GGA-PBEsol run on ordered Si0.5Ge0.5 (P21/m) finished: hole mass (harmonic mean over directions) = 0.144 m_e
r²SCAN run on NaLiSe2 (P-6m2) finished: hole mass (harmonic mean over directions) = 1.341 m_e, energy relative to the P63/mmc order = -10.37 meV/atom
GFN1-xTB (tight binding) run on GeSi15 (Amm2) finished: hole mass (harmonic mean over directions) = 0.290 m_e
GGA-PBE run on TiWO5 (Pmn21), ε_biax = -1.6% in the (001) plane (remark: doubtful) finished: hole mass (harmonic mean over directions) = 2.653 m_e
GGA-PBEsol run on BaSrZr2O6 (Amm2), ε_biax = +1.2% in the (001) plane (remark: doubtful) finished: hole mass (harmonic mean over directions) = 1.322 m_e
LAK run on Sc2InAlN4 (Cmmm), uniaxially strained by +1% along [100] finished: hole mass (harmonic mean over directions) = 0.364 m_e, energy relative to the unstrained cell = 1.287 meV/atom, uniaxial stress, positive in tension = 3.808 GPa
r2SCAN+D3(BJ) run on W2SSeTe2 (P3m1), ε_biax = +1.5% in the (0001) plane finished: hole mass (harmonic mean over directions) = 0.704 m_e, energy relative to the unstrained cell = 6.172 meV/atom, mean in-plane stress, positive in tension = 2.962 GPa
GFN1-xTB (tight binding) run on WMo3Se8 (Pmm2), -0.75% biaxial strain in the (010) plane (remark: doubtful: it relaxed to a cell whose proportions differ from the given one's by over 8%) finished: hole mass (harmonic mean over directions) = 1.035 m_e, energy relative to the unstrained cell = 1.245 meV/atom, mean in-plane stress, positive in tension = -1.318 GPa
DFT-LDA run on PbSnCSe (R3m) finished: hole mass (harmonic mean over directions) = 0.569 m_e
DFT-LDA run on CsPbSnF5 (Fmmm) finished: hole mass (harmonic mean over directions) = 1.323 m_e
GGA-PBEsol run on BaSrHf2O6 (P4/mmm), ε_biax = -1.6% in the (110) plane finished: hole mass (harmonic mean over directions) = 1.186 m_e, energy relative to the unstrained cell = 8.407 meV/atom, mean in-plane stress, positive in tension = -5.939 GPa
optB88-vdW run on ordered Ge0.5Si0.5O2 (C2), at 4 GPa (remark: doubtful) finished: hole mass (harmonic mean over directions) = 2.803 m_e
GGA-PBE run on Bi2FeAlO6 (R3), +1.5% biaxial strain parallel to (0001), zero out-of-plane strain (remark: doubtful) finished: hole mass (harmonic mean over directions) = 6.293 m_e
GGA-PBE run on CsRbSiBrI5 (Imm2), ε_biax = +2.4% in the (001) plane (remark: doubtful) finished: hole mass (harmonic mean over directions) = 0.947 m_e
GGA-PBEsol run on YCuOSe (R3m) finished: hole mass (harmonic mean over directions) = 0.255 m_e
PBE+D3(BJ)-ATM run on MgZnAsF (P3m1) finished: hole mass (harmonic mean over directions) = 0.691 m_e